{"compound": "Mg₃WN₄", "space_group": "C2/m", "method": "HSE", "density [g/cm³]": 5.385, "mean distance to the nearest neighbour [Å]": 1.955, "lattice constant a [Å]": 8.915, "lattice constant b [Å]": 7.122, "lattice constant c [Å]": 6.077, "β of the conventional cell [°]": 89.97}
{"compound": "Nb6PtAl", "space_group": "Pm-3", "system": "Ge substituting for Al, 1 in 4", "method": "r²SCAN", "lattice constant a [Å]": 5.172, "mean distance from the doped site to its 12 nearest neighbours [Å]": 2.864, "change in volume per atom [%]": -0.209}
{"compound": "IrPS₃Se", "space_group": "P1̄", "system": "As-for-Se substitution, 1 in 6", "method": "HSE06+D3(BJ)", "remark": "doubtful: it includes the strain energy of another functional's geometry", "substitution energy [eV]": 1.4}
{"compound": "famatinite-type Cu₃SbSe₄", "system": "Na-for-Cu substitution (site 2 of 2), 1 in 12", "method": "GGA-PBEsol", "density of states within about 0.4 eV of the Fermi level [states/eV per atom]": 0.397}
{"compound": "ErIr₂Si₂", "space_group": "I4/mmm", "system": "neutral Er vacancy, 25-atom cell", "method": "GGA-PBEsol", "mean outward shift of the defect site's first shell of neighbours [Å]": -0.002, "largest shift of a host atom [Å]": 0.037}
{"compound": "MoRuAl", "space_group": "I4mm", "system": "(110) surface, 4.2 Å film", "method": "DFT-LDA", "work function [eV]": 4.9}
{"compound": "Sn₂PtSe₆", "space_group": "C2/m", "system": "Bi-for-Se substitution (next to 1 Pt and 2 Sn), 1 in 18", "method": "HSE", "remark": "doubtful: it includes the strain energy of another functional's geometry", "substitution energy [eV]": 1.6}
{"compound": "Hf3NbC2Si2", "space_group": "P3m1", "method": "PET-OMat-S (machine-learned potential)", "formation energy [eV per atom]": -0.8}
{"compound": "BaAu2InSn", "space_group": "I-4m2", "method": "r²SCAN", "lattice constant a [Å]": 4.681, "lattice constant c [Å]": 12.00, "density [g/cm³]": 9.659, "mean distance to the nearest neighbour [Å]": 2.975, "shortest distance between two atoms [Å]": 2.806}
{"compound": "hexagonal GeSb4Te7", "space_group": "P-3m1", "system": "Nb substituting for Sb (site 2 of 2), 1 in 16", "method": "PET-OMat-S (machine-learned potential)", "remark": "doubtful: it includes the strain energy of another functional's geometry", "substitution energy [eV]": -0.1}
{"compound": "BeCd₂SeTe₂", "space_group": "I4̄m2", "method": "HSE", "lattice constant a [Å]": 4.271, "lattice constant c [Å]": 18.81, "density [g/cm³]": 5.500, "mean distance to the nearest neighbour [Å]": 2.579, "shortest distance between two atoms [Å]": 2.502}
{"compound": "Sc₆AsP₂Sb₂Bi", "space_group": "C2/m", "method": "r²SCAN", "mean distance from As to its 6 nearest neighbours [Å]": 2.738, "mean distance from P to its 6 nearest neighbours [Å]": 2.706}